Calculated properties

Q: What does DD-r2SCAN give for $\mathrm{Sn_{Hf}}$–$\mathrm{H_{i}}$ in baddeleyite-type hafnium oxide (total magnetic moment 0 μB for q = +1 and 1 μB for q = 0) (remark: one charge is never the lowest (negative U); the host also self-traps holes; such values missed their lab check)?
A: The emission width at 0 K (hole capture at charge 0) is 0.63 eV.

Q: What does LAK on r2SCAN geometries give for a Ga atom (bonded to 4 O at 1.80 to 1.90 Å) (the higher in coupling of 2 such) in am-Ga$_{2}$O$_{3}$ (quenched sample no. 8, free of defects) (remark: such values missed their lab check; a learned potential made the glass)?
A: The quadrupole coupling C_Q of ⁷¹Ga is 19.2 MHz.

Q: What does harmonic transition-state theory on r2SCAN+rVV10//rev-vdW-DF2 give for WOCl$_{4}$* → WOCl$_{3}$* + Cl* on O-precovered, Si-terminated tetragonal WSi$_{2}$(112) (12.1 O/nm²) (lateral cell area: 1.24 nm²) (remark: the same calculation in rev-vdW-DF2 missed its lab check on clean surfaces' barriers; the barrier may be far too high, as the path may not begin at the reactant's lowest pose; the surface itself rearranges; the layer rearranges into a higher form than its reference, and a lower one may exist; may include a further rebuilding of the surface; a lower path, on which other bonds change too, may exist)?
A: The log10 of the reaction probability per collision from the gas (300 °C, if the layer doesn't block it) is -2.9.

Task: estimate the r2SCAN ΔSCF result for C on N's site next to Sc on Al's site in wurtzite AlN in P63mc (charge +3, atom: Al with 4 N at 1.81 to 2.34 Å and 1 C at 2.00 Å, 2.0 Å from the defect) (remark: such values missed their lab check, which had only other elements; an unsure alignment).
Answer: core-level Al 2p binding-energy shift (relative to the perfect crystal) 1.59 eV and initial-state part of the Al 2p shift (relative to the perfect crystal) 1.72 eV

Q: What does rev-vdW-DF2 give for Ir(acac)3* → Ir(CH$_{3}$C(O)CC(CH$_{3}$)O)(acac)2* + H* on CO-modified Ir(211) (CO coverage 5.5 nm⁻²) (1.82 nm² cell, acac: acetylacetonate)?
A: The C-H distance in the transition state (breaking bond) is 1.58 Å, the magnitude of the transition state's imaginary frequency (rigid slab) is 798 cm-1, the net Bader charge on the adsorbate in the transition state is -0.16 e and the zero-point correction to the forward barrier is -0.18 eV.

Q: What does optB88-vdW//rev-vdW-DF2 give for adsorbed HCO on Mo(110) with preadsorbed CO at 12.5 per nm² (lateral cell area: 1.12 nm²) (remark: the same calculation in rev-vdW-DF2 missed its lab check on clean surfaces)?
A: The formation energy (against CH4(g), H2O(g) and H2(g)) is 1.68 eV and the change in adsorption energy from the clean surface (positive if weaker) is 1.53 eV.

Q: What does RPBE on r2SCAN geometries give for vacancy-assisted potassium migration in niobium disilicide in P6$_{2}$22 (substitutional on the Si site, paired with V_Si) (remark: not checked against measurements; activation energies built on it missed their lab check)?
A: The migration barrier (along [001]) is 2.18 eV, the upper bound on the migration barrier (in all three dimensions) is 2.58 eV and the top of the highest hop in which the guest moves (above the lowest guest-vacancy pair) is 2.11 eV.

Q: What does HSE06 on r2SCAN+rVV10 geometries give for single-layer α-In$_{2}$Se$_{3}$-structured GaInS$_{3}$ with atomic planes S/Ga/S/In/S from the bottom up (polar phase with the 4-coordinated metal on the bottom, coherent switching, fixed cell) (remark: not checked against measurements; not at this method's own saddle)?
A: The switching barrier (from the polar form) is 524.84 meV per 5-atom cell.